| Crystal | Space group | Case | Method | Remark | ZPE-uncorrected E_bind(S_i–vacancy) with attraction taken as positive [eV] |
|---|---|---|---|---|---|
| Co | Fm-3m | S trapped at a vacancy, ferromagnetic, S next to 12 Co | RPBE | not checked against measurements | 2.64 |